Simulation summary

monoclinic Au5In (C2/m) by DFT-r2SCAN -> elastic constant (C44) 25.2 GPa, elastic constant (C55) 13.4 GPa, elastic constant (C66) 25.6 GPa, elastic constant (C15) 1.5 GPa, elastic constant (C25) -0.6 GPa, elastic constant (C35) -1.0 GPa
orthorhombic TiMnCoPt (Pmmm) by DFT-r2SCAN -> elastic constant (C44) 67.6 GPa, elastic constant (C55) 105 GPa, elastic constant (C66) 120 GPa
orthorhombic CaSc2S4 (Cmcm) by DFT-r2SCAN -> elastic constant (C11) 159 GPa, elastic constant (C12) 44.9 GPa, elastic constant (C13) 41.1 GPa, elastic constant (C22) 128 GPa, elastic constant (C23) 56.8 GPa, elastic constant (C33) 128 GPa
orthorhombic ordered LaGe1.5Si0.5 (Imm2) by DFT-r2SCAN -> elastic constant (C11) 100 GPa, elastic constant (C12) 51.3 GPa, elastic constant (C13) 57.5 GPa, elastic constant (C22) 95.1 GPa, elastic constant (C23) 68.7 GPa, elastic constant (C33) 88.3 GPa